DFT results

## PtBa3O4 (I4/mmm), +1% (001) biaxial strain
r2SCAN results
E(ε) − E(0): 3.403 meV per atom
average in-plane stress (σ_xx + σ_yy)/2 (tensile > 0): 2.951 GPa